Calculated properties

- gaseous MoCl5(OH)⁻, doublet, anion of: pentachloro(hydroxo)molybdenum: ωB97X-D3(BJ) highest Hirshfeld spin population among the chlorine atoms 0.06, Hirshfeld spin population on the hydroxo ligand -0.02
- gaseous AlH(NEtMe)⁻, singlet, anion of: (ethylmethylamido)hydridoaluminium: ωB97X-D3(BJ) ZPE correction 3.135 eV
- reaction Nb(CH3)3Cl2(g) + 3 SiH3CH3(g) → NbSi2(s) + SiCl2(g) + 3/2 H2(g) + 6 CH4(g): ωB97M(2) with measured sublimation enthalpies and rev-vdW-DF2's formation energy of the solid (remark: the same calculation in ωB97M-V missed its lab check) ΔH<sub>r</sub> at 298 K -4.40 eV
- gas-phase reaction ZrCl2(NH2)2 → ZrCl2(NH2) + NH2: a collision-limit estimate on CCSD(T)//PBE0-D3(BJ) (remark: not checked against measurements) log10 of the upper limit to the high-pressure-limit rate constant (s⁻¹) at 200 °C -27.4, log10 of the upper limit to the high-pressure-limit rate constant (s⁻¹) at 300 °C -19.6, log10 of the upper limit to the high-pressure-limit rate constant (s⁻¹) at 400 °C -14.1
- the gas-phase reaction GaMe2(OiPr) + H2O → GaMe2(OH) + iPrOH: ωB97M-V//PBE0-D3(BJ) (remark: not checked against measurements; the saddle lies below the separated products; the reactants first form a complex; the barrier from the reactants' complex may be much higher) enthalpy of activation at 298 K (one step, relative to separated reactants) -38.0 kJ mol⁻¹, ΔG^‡ at 298 K, 1 bar for one step, referenced to isolated reactants 11 kJ mol⁻¹, ΔG^‡ at 500 K, 1 bar for one step, referenced to isolated reactants 44 kJ mol⁻¹, ΔG^‡ at 700 K, 1 bar for one step, referenced to isolated reactants 76 kJ mol⁻¹
- substitutional F at the O site in a-InGaZnO with In:Ga:Zn = 2:1:1, former O site (originally 2 × Ga at 1.86/1.88 Å, 1 × Zn at 2.10 Å, 1 × In at 2.14 Å): HSE (remark: a learned potential made the glass; not checked against measurements; one site in one model) O-vacancy filling reaction energy vs. ½F<sub>2</sub> (q<sub>empty</sub> = 0, q<sub>filled</sub> = +1, E<sub>F</sub> at CBM, favorable below zero) -4.17 eV, O-vacancy filling reaction energy vs. ½F<sub>2</sub> (q<sub>empty</sub> = +2, q<sub>filled</sub> = +1, E<sub>F</sub> at CBM, favorable below zero) -4.36 eV
- reaction 6 Pt(CH3)2(cod)(g) + 5 SiHCl3(g) → Pt6Si5(s) + 6 CH2CHCCH(g) + 12 C2H2(g) + 7 H2(g) + 12 CH3(g) + 15 HCl(g), cod: 1,5-cyclooctadiene: r²SCAN+rVV10//rev-vdW-DF2 (remark: this method missed its lab check, putting depositions too far uphill) electronic reaction energy ΔE<sub>r</sub> 70.68 eV, Δ<sub>r</sub>G at 200 °C, p<sub>i</sub> = 1 bar for every gas 33.42 eV, Δ<sub>r</sub>G at 300 °C, p<sub>i</sub> = 1 bar for every gas 26.85 eV, Δ<sub>r</sub>G at 400 °C, p<sub>i</sub> = 1 bar for every gas 20.24 eV
- amorphous In-Ga-Zn oxide (In:Ga:Zn = 1:1:4), O atom (bonded to 1 Ga and 3 Zn; 3.08 Å from the defect) at an O vacancy holding two H (charge +2; as one H on metal and a hydroxyl; the missing O was bonded to 1 Ga and 2 Zn; nearest metals Ga at 1.8 Å, Zn at 1.9 Å, Zn at 2.9 Å, Ga at 3.3 Å and Zn at 3.4 Å): LAK on r²SCAN geometries (remark: such values missed their lab check; a learned potential made the glass) NQCC C_Q for ¹⁷O -2.78 MHz
- the reaction SiCl2OC(CH3)(CHC(CH3)(O))* → acac* + SiCl2* on Si-terminated IrSi(011) (axes b < a < c), acac: acetylacetonate: RPBE//rev-vdW-DF2 forward activation barrier from the adsorbed reactant 0.89 eV
- hexagonal Co (P6<sub>3</sub>/mmc), freestanding 2.97-nm-thick (0001)-oriented thin film, thickness 15 ML, temperature 300 K, current direction [11-20], resolved by atomic-sphere weights: GGA-PBEsol fraction of the ballistic conductance carried by layer 1 from the top 7.6 %, fraction of the ballistic conductance carried by layer 2 from the top 5.7 %, fraction of the ballistic conductance carried by layer 3 from the top 7.3 %, fraction of the ballistic conductance carried by layer 4 from the top 6.3 %, fraction of the ballistic conductance carried by layer 5 from the top 6.7 %, fraction of the ballistic conductance carried by layer 6 from the top 6.4 %
- interfacial nitrogen interstitial in coincidence-matched NiSi<sub>2</sub>(111)/3C-SiC(111) with Si termination on both slabs, Γ = 1/1.13 atoms/nm², 9:13 interface supercell, twisted by 13.9°, SiC lattice strained 2.9% and 2.9%: GGA-PBEsol (remark: not checked against measurements; an idealized interface, with no sites tried inside the SiC) minimum segregation energy over all sites, referenced to an interstitial site in bulk NiSi<sub>2</sub> (negative = attractive) -1.72 eV
- 2×1-reconstructed (100) face of silicon with one hydrogen atom chemisorbed on every dimer atom, band of the rock of CH3 bonded to Si (the highest in wavenumber of 3 such; 3 modes per cell) at the reacting site after the step Si-H* + SiMe3(NMe2) → Si-SiMe3* + HNMe2, supercell cross-section 1.2 nm²: r²SCAN+rVV10 (remark: not checked against measurements; this method's intensities are noisy on Si and Ge, and weak ones by twofold or more; the product may have lower forms) infrared intensity per cell for polarization perpendicular to the surface 73 km/mol
- the reaction Rh(CH2CHCH2)(CO)* → Rh(CH2CHCH2)* + CO* on Al/Rh-terminated RhAl(110): rev-vdW-DF2 (remark: this method missed its lab check) forward activation barrier from the adsorbed reactant 0.70 eV
- amorphous HfO<sub>2</sub> with 6.7×10¹⁴ OH/cm², tricarbonyl(trimethylenemethane)ruthenium adsorbed on a full inhibitor layer of acetylacetone (enol) (bound by Hacac + OH* → C5H7O2* + H2O; 3.3 per nm²), less one molecule per cell,, lateral cell area 1.19 nm², under 10 Pa of gas: transition-state theory on r²SCAN+rVV10 (remark: not checked against measurements; one patch of a glass that a learned potential made; with estimated vibrations) log10(equilibrium coverage) of the molecularly adsorbed species at 250 °C, as a fraction of sites and with reactions neglected -9.5
- a 5-atom Ag cluster on Ta(110), lowest heaped or upright form: r²SCAN+rVV10 closest Ag···Ag contact within the cluster 2.71 Å, closest contact with a surface Ta atom 2.73 Å, net Bader charge of the cluster -1.54 e, sum of the Hirshfeld spin moments of the cluster atoms 0.0 Bohr magnetons, adhesion energy from a single-point free-cluster reference at the supported geometry (positive if bound) 10.09 eV
- amorphous TiO<sub>2</sub> with 4.1×10¹⁴ OH/cm², reaction O-[C4H12NSi]* + MoCl5 → O-MoCl4* + [C4H12NSi]Cl* at a full inhibitor layer of bis(dimethylamino)dimethylsilane (bound by SiMe2(NMe2)2 + H* → SiC4H12N* + C2H7N; 2.0 per nm²), simulation cell cross-section 1.46 nm²: optB88-vdW//r²SCAN+rVV10 (remark: not checked against measurements; one patch of a glass that a learned potential made) E<sub>TS</sub> relative to the separated reactants 0.05 eV, energy of the adsorbed products relative to the separated reactants -0.92 eV
- cleavage of the Si–O bond in Si(OH)<sub>3</sub>-OH by aqueous NH<sub>2</sub>O⁻, 1 M etchant, 3 more waters treated explicitly, associative channel: PBE0-D3(BJ)/SMD//B3LYP-D4 (remark: this method missed its lab check; the change with temperature is unreliable) lg(k/s⁻¹) per bond from Eyring theory at 80 °C and c(etchant) = 1 mol/L 0.6
- electron-induced dipolar dissociation (DD) of an isolated Ru(NH<sub>2</sub>) molecule into Ru⁺ and [NH<sub>2</sub>]⁻: ωB97M-V//ωB97X-D3(BJ) (remark: not checked against measurements; an atom's spin-orbit lowering may be too small) thermochemical threshold at 0 K 9.03 eV
- gas-phase reaction Zr(NH2)(NMe2)3 → Zr(NMe2)3 + NH2: a collision-limit estimate on CCSD(T)//PBE0-D3(BJ) (remark: not checked against measurements) log10 of the upper limit to the high-pressure-limit rate constant (s⁻¹) at 200 °C -28.3, log10 of the upper limit to the high-pressure-limit rate constant (s⁻¹) at 300 °C -20.4, log10 of the upper limit to the high-pressure-limit rate constant (s⁻¹) at 400 °C -14.9
- Al(CH<sub>3</sub>)F(a) → AlF(a) + CH<sub>3</sub>(a) on the molybdenum (111) surface: RPBE//rev-vdW-DF2 (remark: this method puts whole depositions too far uphill) energy change of the surface reaction, each species adsorbed on its own 0.09 eV
- β-ZrSi (Cmcm): rev-vdW-DF2 (remark: not checked against measurements) harmonic formation free energy at 200 °C -0.907 eV per atom, harmonic formation free energy at 300 °C -0.902 eV per atom, harmonic formation free energy at 400 °C -0.896 eV per atom
- Zr5Ir3 (P63/mcm), r2SCAN structure: r²SCAN + Boltzmann transport with a constant mean free path (remark: this method missed its lab check; the bands' parts of the mean Hall coefficient nearly cancel, so unequal scattering could change even its sign; so anisotropic that a polycrystal's value can lie far from the mean) effective carrier density derived from the magnitude of the averaged Hall coefficient at 295 K 1.72 ×10²² cm⁻³, Hall mobility μ<sub>H</sub> at 295 K per nanometer of mean free path 1.94 cm² V⁻¹ s⁻¹
- reaction SbBr<sub>2</sub>(NH<sub>2</sub>)(g) + e⁻ → SbBr(NH<sub>2</sub>)(g) + Br⁻(g): r²SCAN-D4//ωB97X-D3(BJ) (remark: not checked against measurements) thermochemical threshold at 0 K -0.40 eV
- bare ruthenium(0001), reaction Ru(EtCp)2 → C14H17Ru* + H* (by C-H scission; Ru(EtCp)2 = bis(ethylcyclopentadienyl)ruthenium) at a full inhibitor layer of methanesulfonic acid (bound by MeSO3H → CH3SO3* + ½ H2; 5.7 per nm²), simulation cell cross-section 1.57 nm²: r²SCAN+rVV10 (remark: an inhibitor lifts off the surface, over an unknown barrier; includes a rearrangement of the surface; the inhibitors move aside, over an unknown barrier) transition-state Bader charge of the reacting C atom -0.16 e, transition-state Bader charge of the reacting H atom 0.03 e
- the aqueous half-reaction [MoF(OH)3(H2O)2] + H⁺ + e⁻ ⇌ [MoF(OH)2(H2O)3]: r²SCAN-D4/SMD//B3LYP-D4 with 12 explicit outer waters (remark: the method's mean absolute error on like measurements is 0.30 V) standard reduction potential on the SHE scale -0.30 V
- reactant-side complex in the gas-phase protolytic ligand exchange MoCl<sub>4</sub> + CH<sub>3</sub>CH(CH<sub>3</sub>)OH → Mo(CH<sub>3</sub>CH(CH<sub>3</sub>)O)Cl<sub>3</sub> + HCl, triplet state: PW6B95-D3(BJ)//ωB97X-D3(BJ) (remark: not checked against measurements) H(298 K) − ΣH(free reactants, 298 K) -78.2 kJ mol⁻¹
- substitutional Ge_(1−x)Tl_x (Fd-3m, x = 3.12%, [Tl] = 1.4×10²¹ cm⁻³), periodic dopants in charge state q = 0, undoped lattice parameters from r2SCAN, w/o SOC, CB edge taken as E<sub>c</sub>(L): r²SCAN (remark: the same calculation in HSE06 missed its lab check; the band edge that is followed isn't the host's outermost in this method) calculated hole-induced band gap change in the pristine host (jellium model, equal carrier density) 0.015 eV
- a-In–Ga–Zn–O with cation ratio In:Ga:Zn = 3:2:1, O atom (bonded to 1 In, 1 Ga and 1 Zn; 3.26 Å from the defect) at interstitial H (charge -1; as H on metal; nearest metals Zn at 1.8 Å, In at 1.9 Å, Ga at 2.9 Å, Zn at 3.1 Å and In at 3.1 Å): r²SCAN (remark: not checked against measurements; a learned potential made the glass; usually not the lowest form at this charge; without the cell's charged background, about 0.2 eV higher per unit of positive charge; with the core hole its sign may differ) initial-state contribution to the O 1s binding energy shift from the average over O atoms in the defect-free film -0.19 eV, initial-state oxygen 1s core-electron binding energy minus that of the same atom without the defect -0.01 eV
- CoSi<sub>2</sub>/AlN/CoSi<sub>2</sub> stack in short circuit ((0001)-oriented wurtzite film, Si-terminated (001) electrodes), 8 cation layers thick, fluorite-structure CoSi<sub>2</sub> strained to match the film, single domain with abrupt interfaces: RPBE on r²SCAN+rVV10 geometries (remark: the same calculation in HSE06 missed its lab check; an electrode reconstructed) n-type SBH (polarization away from the interface) 1.23 eV, φ<sub>Bn</sub> at the interface where P points from the film into the electrode 2.33 eV, hole Schottky barrier height with polarization pointing away from the interface 3.14 eV, hole barrier height for polarization directed toward the interface 2.04 eV
- ion-pair production in the gas phase (e + MoHF<sub>4</sub> → MoHF<sub>3</sub>⁺ + F⁻ + e): ωB97M-V//ωB97X-D3(BJ) (remark: not checked against measurements) thermochemical threshold at 0 K 10.02 eV
- a-InGaZnO<sub>4</sub> at a low density of 4.75 g/cm³, Ga atom (bonded to 5 O at 1.83 to 2.15 Å), pristine, quenched model 7: HSE06 on r²SCAN geometries (remark: such values missed their lab check; a learned potential made the glass) gallium-71 quadrupolar coupling C_Q 11.0 MHz
- rutile TiO2 with 2 Al for Ti and 1 O vacancy in 16 formula units, lowest arrangement found, (001) film clamped to the lattice of RuO2, space group Fmm2, the ideal rutile cell's axes a ≤ b: DFT-LDA (remark: not checked against measurements; the rutile cell can't hold a distortion that may lower it) lattice parameter a 4.430 Å, cell parameter along the b axis 4.430 Å, c lattice parameter 2.961 Å, cell volume divided by the number of formula units 29.06 Å^3, largest deviation of α, β or γ from 90° 1.1 deg